First-principles data

Calculations on the (110) facet of triclinic Ag₂PdIrF₈ (space group P1̄, #2) (top layer F, then F, F and AgF) with r²SCAN yield a surface energy of 0.14 J/m2.
Calculations on a fluorine-on-sulfur substitution in tetragonal CdBeS₂ (space group I4̄2d, #122) (in the growth regime where the defect forms most readily) with r2SCAN with HSE06 band edges (remark: further charges may be stable) yield a formation energy with Fermi level at valence band top (charge +1) of -0.18 eV, a formation energy with Fermi level at valence band top (charge 0) of 2.11 eV, a formation energy with Fermi level at valence band top (charge -1) of 4.33 eV and a formation energy with Fermi level at valence band top (charge -2) of 8.78 eV.
Calculations on a random alloy of In₀.₇₃₃Ca₀.₂₆₇Te (space group Fm3̄m, #225) with r2SCAN+rVV10 yield a volume of 30.6 Å³/atom.
Calculations on the (100) surface of Nb6SbTe (space group Pm-3) (ending in half a plane of Nb2Te over Nb) with r²SCAN yield an outer atoms move out from slab middle (Nb) of -0.29 Å and an outer atoms move out from slab middle (Te) of 0.00 Å.
With r²SCAN, we obtain for the (0001) surface of ε-NiIn (space group P6/mmm) (ending in half a plane of In over Ni3In) a tensile surface stress averaged over directions of 1.5 N/m.
Calculations on the (112) surface of GdNbO4 (space group I41/a) (ending in O over 2 O, from the bulk band edges) with r²SCAN yield an electron affinity of 3.23 eV.
With HSE06, we obtain for a selenium-site vacancy in monoclinic Mg₄SnSe₆ (space group Cc, #9) (at (0.12, 0.27, 0.29), Wyckoff 4a) (remark: further charges may be stable) a transition level above valence band (+2/0) of 0.72 eV and a transition level below conduction band (+2/0) of 1.96 eV.
Calculations on the (001) surface of Ca2Ir3Al9 (space group Cmcm) (ending in 2 Al over Al) with r²SCAN yield a work function of 4.49 eV.
With r²SCAN, we obtain for the (210) surface of ScC (space group Pnma) (ending in C over Sc) a work function of 3.47 eV.
Calculations on the (001) facet of tetragonal Zr₂Au (space group I4/mmm, #139) (top layer a half layer of Au, then Zr) with r²SCAN yield a tensile surface stress averaged over directions of 2.1 N/m.
Calculations on the (010) facet of orthorhombic La₂Ni₃ (space group Cmce, #64) (top layer La, then Ni) with r²SCAN yield a work function of 2.58 eV.
With DD-RSH-CAM, we obtain for a silicon-on-boron substitution in rhombohedral BaHf(BO₃)₂ (space group R3̄c, #167) a transition level above valence band (+1/0) of 5.15 eV, a transition level below conduction band (+1/0) of 3.53 eV, a transition level above valence band (0/-1) of 5.78 eV and a transition level below conduction band (0/-1) of 2.90 eV.
With r2SCAN+rVV10, we obtain for a random alloy of Hf₀.₈₈₆Zr₀.₁₁₄S₂ (space group P3̄m1, #164) a volume of 22.4 Å³/atom.
With r2SCAN with HSE06 band edges, we obtain for an iron-on-tantalum substitution in monoclinic SrGaTaO₅ (space group C2/c, #15) an emission width at 300 K (electron capture at charge -1) of 0.75 eV.
Calculations on the (102) facet of tetragonal MgMnGa₄Se₈ (space group P4̄, #81) (top layer Se, then MgGa₂Se₃, from the bulk band edges) with HSE06 yield an ionization energy of 6.69 eV.
With r²SCAN, we obtain for the (001) surface of Gd3Y13O24 (space group C2) (ending in YO3 over 2 Y, from the bulk band edges) an electron affinity of 0.56 eV.
Calculations on an interstitial lithium atom in β-strontium cyanamide with r2SCAN with HSE06 band edges (remark: further charges may be stable) yield a unpaired electrons (charge +1) of 0.00 and a unpaired electrons (charge 0) of 1.
With DD-RSH-CAM, we obtain for a carbon-on-arsenic substitution in tetragonal MgCdSn₂As₄ (space group I4̄, #82) a transition level above valence band (0/-1) of 0.02 eV and a transition level below conduction band (0/-1) of 0.93 eV.
With r2SCAN with HSE06 band edges, we obtain for Al on Zr's site in wurtsalt ZnZrN2 (space group P3m1) (in equilibrium with the phases into which the crystal would decompose) a formation energy with Fermi level at valence band top (charge +1) of 3.88 eV, a formation energy with Fermi level at valence band top (charge 0) of 3.19 eV and a formation energy with Fermi level at valence band top (charge -1) of 3.20 eV.
Calculations on the (110) facet of mitscherlichite (K₂CuCl₄·2H₂O) (top layer a half layer of K, then Cl) with r²SCAN yield an outer atoms move out from slab middle (K) of -0.53 Å.
With r²SCAN, we obtain for the (100) facet of orthorhombic HfMoSi (space group Pnma, #62) (top layer Si, then Mo) a tensile surface stress averaged over directions of 2.9 N/m.
With HSE06, we obtain for rhombohedral strontium dithionate (space group R3, #146) a computed layer band gap of 7.28 eV.
Calculations on the (111) facet of cubic zirconium dodecaboride (space group Fm3̄m, #225) (top layer 3 B, then Zr) with r²SCAN yield a work function of 5.34 eV.
With r2SCAN+U, we obtain for a random alloy of In₂V₀.₂₅Ti₀.₇₅O₅ (space group Pnma, #62) a volume of 11.9 Å³/atom.